Simulation summary

Crystal	Case	Functional	Remark	Segregation energy from the same sort of site in bulk CuAl$_2$ (negative if bound) at the most stable site [eV]
Cl substituting for Cu at the (211) twin boundary in θ-CuAl2	solute coverage 1.36 atoms/nm²	DFT-PBEsol	not checked against measurements; may include another fault beside the boundary	-0.91